When a substitutional Cr impurity at the Al site in cubic scandium trialuminide [Pm3̄m] is calculated with optB86b-vdW on r²SCAN geometries, the μ(Cr) is 3.00 μB.